According to r2SCAN, an O atom (bonded to 2 Ga and 1 Zn; 3.32 Å from the defect) at interstitial H (charge +1; as a hydroxyl; nearest metals Ga at 2.5 Å, Zn at 2.6 Å, Ga at 3.2 Å, Zn at 3.3 Å and Ga at 3.3 Å) in a-GaZnO (Ga:Zn = 2:1) (remark: not checked against measurements; a learned potential made the glass; includes a lasting rearrangement of the glass; without the cell's charged background, about 0.2 eV higher per unit of positive charge; with the core hole its sign may differ) has an initial-state contribution to the O 1s binding energy shift from the average over O atoms in the defect-free film of 0.39 eV and an initial-state chemical shift of the O 1s XPS binding energy from the same atom's defect-free value of 0.10 eV. According to r2SCAN, an O atom (bonded to 1 Ga and 2 Zn; to 1 Ga and 3 Zn without the defect; 3.16 Å from the defect) at an O vacancy holding one H (charge -1; as H on metal; the missing O was bonded to 2 Ga and 1 Zn; nearest metals Ga at 1.6 Å, Zn at 2.0 Å, Ga at 2.9 Å, Zn at 3.0 Å and Zn at 3.3 Å) in amorphous Ga-Zn oxide (Ga:Zn = 1:5) (remark: not checked against measurements; a learned potential made the glass; metals trap two of the electrons, and in HSE06 such forms are almost never as stable as charge +1; without the cell's charged background, about 0.2 eV higher per unit of positive charge; with the core hole its sign may differ) has an initial-state contribution to the O 1s binding energy shift from the average over O atoms in the defect-free film of -0.57 eV and an initial-state chemical shift of the O 1s XPS binding energy from the same atom's defect-free value of -0.12 eV. According to r2SCAN, an O atom (bonded to 2 Ga and 1 Zn; 3.50 Å from the defect) at an O vacancy (charge 0; the missing O was bonded to 1 In, 1 Ga and 1 Zn; nearest metals Ga at 1.7 Å, Zn at 1.7 Å, In at 2.9 Å, Ga at 3.1 Å and Ga at 3.2 Å) in amorphous mixed oxide of indium, gallium and zinc in the atomic proportions 1:2:1 (remark: not checked against measurements; a learned potential made the glass; includes a lasting rearrangement of the glass; with the core hole its sign may differ) has an initial-state contribution to the O 1s binding energy shift from the average over O atoms in the defect-free film of 0.05 eV and an initial-state chemical shift of the O 1s XPS binding energy from the same atom's defect-free value of -0.11 eV. According to r2SCAN, an O atom (neighbours Zn at 1.93 Å (which has 3 O), In at 2.19 Å (6 O), In at 2.20 Å (6 O), In at 2.32 Å (5 O); 2.56 Å from the defect) at an O vacancy (charge +2; the missing O was bonded to 2 In and 2 Zn; nearest metals Zn at 2.4 Å, In at 2.5 Å, Zn at 2.7 Å, In at 2.8 Å and Zn at 2.9 Å) in a-InZnO (In:Zn = 1:1) (remark: not checked against measurements; a learned potential made the glass; without the cell's charged background, about 0.2 eV higher per unit of positive charge; with the core hole its sign may differ) has an initial-state contribution to the O 1s binding energy shift from the average over O atoms in the defect-free film of 0.53 eV and an initial-state chemical shift of the O 1s XPS binding energy from the same atom's defect-free value of 0.77 eV.